First-principles data

## LiTi2I6 in P-1
r²SCAN+U+rVV10 results
[110]-direction electron mass: 11 m_e

## Mg2Cu2Al in Immm
DFT-r2SCAN results
Cu 3d contribution to N(E_F) in states per eV per Cu atom: 0.072
Al 3p contribution to N(E_F) in states per eV per Al atom: 0.49